Calculated properties

cubic ZnIn2S4 [#227], face: (1 0 0); r2SCAN+rVV10; mean surface energy of the equilibrium shape 0.67 J/m²; flatness of the equilibrium shape 1; elongation of the equilibrium shape 1; sphericity of the equilibrium shape 0.98; formation energy of a 5 nm particle -0.729 eV per atom; share of the equilibrium shape on {100} 7 %
ordered Hg0.5Zn0.5Se0.5S0.5 [#160]; r2SCAN meta-GGA; net moment 0.0 μB/atom
Ba9Pd6O2 [R3], (01-15) surface; r2SCAN meta-GGA; surface energy 0.5 J/m2
titanium chromium silicide Ti3Cr2Si3 [#193]; r2SCAN meta-GGA; net moment 0.0 μB/atom
HgSnSCl2 [#63]; r2SCAN meta-GGA; shear modulus 14 GPa; Young's modulus 38 GPa
K2Hf4Zr2C3O6 [C2/m]; r2SCAN meta-GGA; bulk modulus 116 GPa
FrLiAl4Sb2Te4 [C2], (001) surface; HSE06, as a correction to r2SCAN+rVV10; ionisation energy by HSE06 4.41 eV; electron affinity by HSE06 2.29 eV
Ga3SbBr6 [#4]; r2SCAN+rVV10; density 4.13 g/cm³; cohesive energy 2.81 eV/atom